MgF2(110) facet, reaction Mg(dmae)2* → Mg vacancy + Mg(dmae)2(g) (dmae = 2-dimethylaminoethoxide) at a top Mg atom (originally bonded to 5 F), 1.58 nm^2 surface supercell / HSE06-D3(BJ)//r2SCAN+rVV10 (remark: not checked against measurements; a state may be metastable) / desorption energy of the volatile etch product: 6.26 eV
zinc blende aluminium arsenide (space group #216), vacancy–carbon defect pair (V_As–C_As), charge +2, Cs symmetry, local vibrational mode: the 4th highest of 8, mostly of atoms other than the defect's C / r2SCAN meta-GGA (remark: the structure may be metastable in r2SCAN; may lie within the host's longitudinal optical band) / harmonic vibrational wavenumber: 426 cm-1
gas-phase addition Mo((CH3)3CN)2Cl2 + NH3 → Mo((CH3)3CNH)((CH3)3CN)(NH2)Cl2 / transition-state theory with Eckart tunneling on ωB97M-V//ωB97X-D3(BJ) (remark: not checked against measurements; may be far slower at low pressure) / log₁₀[k_∞(100 °C)/(cm³ molec⁻¹ s⁻¹)]: -25.3 / log₁₀[k_∞(200 °C)/(cm³ molec⁻¹ s⁻¹)]: -23.1 / log₁₀[k_∞(300 °C)/(cm³ molec⁻¹ s⁻¹)]: -21.5 / log₁₀[k_∞(400 °C)/(cm³ molec⁻¹ s⁻¹)]: -20.4
the reaction SiH2F* → SiHF* + H* on Pt(111) / rev-vdW-DF2 (remark: not checked against measurements) / reaction energy at infinite separation of the adsorbed species: -1.12 eV
α-phase Ga2O3 (R-3c) where Ge occupies 1.56% of the Ga sites, dopant density 6.5 × 10²⁰ cm⁻³, periodic dopants in charge state q = 0, undoped lattice parameters from r2SCAN, w/o SOC / LAK on r2SCAN geometries (remark: not checked against measurements) / doped-to-undoped band velocity ratio at the Fermi surface, corrected for supercell band folding: 1 / retained spectral weight (unfolded band, Fermi surface): 98 % / Ge-projected weight of the band at E_F: 2.6 % / replaced-atom character of the undoped band at the Fermi surface: 0.9 %
bare Ru(0001), C atom (bonded to 3 H and C; C-C 1.50 Å; one of 2 alike) of intact adsorbed (3-aminopropyl)triethoxysilane, coverage 0.63 per nm² / RPBE ΔSCF on r2SCAN+rVV10 geometries (remark: not checked against measurements) / core-level C 1s binding-energy shift (relative to C bonded to 3 H and C in gaseous APTES, after adding the adsorbate-free surface's work function): -0.33 eV
a-Ga2O3, O atom (bonded to 3 Ga; 3.64 Å from the defect) at interstitial H (charge -1; as H on metal; nearest metals Ga at 1.6 Å, Ga at 2.8 Å, Ga at 2.9 Å, Ga at 3.0 Å and Ga at 3.2 Å) / HSE06 on r2SCAN geometries (remark: such values missed their lab check; a learned potential made the glass; usually not the lowest form at this charge) / ¹⁷O C_Q: 6.34 MHz
free-standing (010) slab of nonpolar orthorhombic (Pbcn) HfO2 with 6 cation layers, 1 adsorbed H2O per face per 25 Å² surface unit cell, indices based on a 4.9 × 5.7 × 5.2 Å unit cell / r2SCAN+rVV10 (remark: not checked against measurements; it may have no barrier to the lower form; sensitive to the arrangement of H; only metastable; the k-mesh can miss a band edge) / two-surface average ionization energy (IE): 7.10 eV / EA (average of both surfaces): 1.89 eV / theoretical VBM–CBM gap (counting any surface states): 5.21 eV